Computed values

Sn2Pb3Si3 [Amm2] by rVV10 => density of states within about 0.4 eV of the Fermi energy 0.278 states/eV per atom
monoclinic Mg2RhAlIn2 [C2/m, #12] by DFT-HSE06 => density of states within about 0.4 eV of the Fermi energy 0.296 states/eV per atom, ω_max(Γ) of the simulation cell 348.2 cm^-1
trigonal Zr2SSeTe2 [P3m1, #156] by DFT-r2SCAN => density of states within about 0.4 eV of the Fermi energy 0.256 states/eV per atom
tetragonal NiBiIn4 [P4/mmm, #123] by optPBE-vdW => density of states within about 0.4 eV of the Fermi energy 0.514 states/eV per atom
CuAu-I-type PtMn by DFT-r2SCAN => density of states within about 0.4 eV of the Fermi energy 0.338 states/eV per atom, largest atomic spin magnetic moment 4.109 Bohr magnetons; vs experiment: ordered moment 4.3 μB (tetragonal, for Mn, 290 K)
trigonal MnAl2Pd9 [P-3m1, #164] by BEEF-vdW => density of states within about 0.4 eV of the Fermi energy 0.800 states/eV per atom, spin polarization P close to the Fermi level 3.27 %, largest atomic spin magnetic moment 4.002 Bohr magnetons
tetragonal HfV2InC [P4/mmm, #123] by r2SCAN+SOC => density of states within about 0.4 eV of the Fermi energy 0.787 states/eV per atom
trigonal Ga2Al4N5P [P3m1, #156], (11-20) plane strained biaxially by +2.25%, remaining dimensions unchanged by DFT-PBEsol => density of states within about 0.4 eV of the Fermi energy 0.073 states/eV per atom, energy relative to the unstrained structure 14.32 meV per atom, average in-plane normal stress (+ tensile, − compressive) 7.987 GPa
tetragonal Zr4Ta3TiGe4 [I-42m, #121] by AM05 => density of states within about 0.4 eV of the Fermi energy 0.523 states/eV per atom
tetragonal RuPd2NiGe2 [P-4m2, #115] by DFT-PBEsol => density of states within about 0.4 eV of the Fermi energy 0.822 states/eV per atom
cubic Ti6Ga2BC [Fm-3m, #225] by MS2 => density of states within about 0.4 eV of the Fermi energy 0.602 states/eV per atom
tetragonal CaMg3Rh4N4 [I4/mmm, #139] by DFT-r2SCAN => density of states within about 0.4 eV of the Fermi energy 0.476 states/eV per atom, ω_max(Γ) of the simulation cell 781.6 cm^-1, mixing energy relative to CaRhN and MgRhN in the P4/mmm structure 48.20 meV per atom